At the DFT (r2SCAN) level, the asymmetric (1 -1 0)/(-1 -5 2) interface between θ-CuAl2 grains misoriented by 47° shows an excess volume per area of -0.02 Å.